LaTi2B2 [I4/mmm] | RPA@r²SCAN | energy of formation -0.14 eV/atom